Computed values

Formula; Symmetry; Case; Functional; Remark; Theoretical bandgap energy [eV]; measured
Bi₂RuAlO₆; Fm3̄m, No. 225; at 6 gigapascals; GGA-PBE; -; 0.00; -
chalcopyrite AgAlSe2; I-42d; on the lattice of AgGaSe2; HSE; -; 2.12; unstrained AgAlSe2 (chalcopyrite, I-42d): band gap = 2.55 eV
Nb₂W₃; Fmmm, No. 69; (001) in-plane biaxial strain of -3%; GGA-PBEsol; -; 0.00; -
PbSbAsO₆; P312, No. 149; +2.4% equibiaxial strain in (0001), other strain components zero; HSE; -; 2.84; -
HfWO5; I4mm; -; AM05; -; 1.38; -
CuAu-ordered Ga₀.₅Al₀.₅As; P4̄m2, No. 115; uniaxially strained by +1.5% along [100]; r2SCAN+D4; -; 1.36; -
Na2Pt; P63/mmc; -; rSCAN; doubtful: so small a gap may close between the k-points; 0.03; -
GeSiN₂O; Cc, No. 9; -; HSE06@PBE; -; 5.60; -
Be4TeO7; F-43m; -0.5% biaxial strain in the (111) plane; HSE06@PBE; -; 3.35; -
Ni2SO; P4/mmm; -; PW91; doubtful; 0.00; -
ordered Zr₀.₂₅Ti₀.₇₅O₂; C222, No. 21; (010) in-plane biaxial strain of +3%; HSE; -; 3.42; -
α-Sn; Fd-3m; at 2 GPa; PBEsol+SOC; -; 0.00; Sn (α (gray tin), Fd-3m) at ambient pressure: band gap = 0.0 eV (zero-gap)